formula; symmetry; theory; result
Cu₃Ti₄Sc₂; I4/mmm, tetragonal; GGA-PBE; magnetization M 0.00 μB per atom
YNaCl₄; Imma, orthorhombic; r2SCAN+rVV10; E_f -2.50 eV/atom